Computed values

compound & symmetry & system & functional & remark & result \\
\hline
NbTa2AsP2 & Amm2, No. 38 & (010) facet, thickness t = 10.0 Å & vdW-DF2 & doubtful: it includes the strain energy of another functional's geometry & surface energy σ 2.15 J/m2 \\
La-Ru-Ir compound La2RuIr3 & P6_3/mmc, No. 194 & - & PBEsol+DMFT & - & highest long-lived on-site d-electron moment in the paramagnetic (PM) phase 0.168 Bohr magnetons; maximum equal-time d-shell moment 1.569 Bohr magnetons; QP mass enhancement 1.075 \\